amorphous SiO2 with 4.1 OH per nm², reaction O-H* + Ru(EtCp)2 → O-Ru(EtCp)* + EtCpH (Ru(EtCp)2 = bis(ethylcyclopentadienyl)ruthenium) at a full inhibitor layer of pivalic acid (bound by tBuCOOH + OH* → C5H9O2* + H2O; 2.8 per nm²), less one molecule per cell,, 1.45 nm² cell, gas at 10 Pa
functional: transition-state theory on r2SCAN+rVV10
remark: not checked against measurements; one patch of a glass that a learned potential made; the separated products may be too high; the slab has a lower form; with estimated vibrations
log₁₀ of the Arrhenius prefactor for desorption of the gaseous reaction product, in s⁻¹, at 250 °C: 20.5
log10 of the desorption rate constant of the gaseous product in s⁻¹ at 250 °C: 8.7

H-capped silicon (100)-(2×1) surface, one H on each atom of the dimers, reaction [C4H9O3P]H* + Ru(EtCp)2 → [C4H9O3P]Ru(EtCp)* + EtCpH (Ru(EtCp)2 = bis(ethylcyclopentadienyl)ruthenium) at a full inhibitor layer of butylphosphonic acid (bound by BuPO3H2 + H* → PC4H10O3* + H2; 5.1 per nm²), less one molecule per cell,, 1.18 nm² cell, gas at 10 Pa
functional: transition-state theory on r2SCAN+rVV10
remark: not checked against measurements; with estimated vibrations
log₁₀ of the Arrhenius prefactor for desorption of the gaseous reaction product, in s⁻¹, at 250 °C: 20.5
log10 of the desorption rate constant of the gaseous product in s⁻¹ at 250 °C: 10.5